Compound, Space group, Theory, Elastic shear modulus [GPa], Modulus of elasticity [GPa]
Cs3HSe2O8 phase III, -, r2SCAN, 10, 27
ThCr2Ge2, I4/mmm, PBEsol, 36, 99
WRe2Os2C, P-6m2, r2SCAN, 210, 535
Mg11V5O16, P4/mmm, r2SCAN+U, 118, 288